- Mg2Ge3O8 [C2/m]: AFQMC on the volume (with the RPA's size correction and r2SCAN's curve) bulk modulus from auxiliary-field quantum Monte Carlo 160.5 GPa, V_AFQMC 10.35 A^3/atom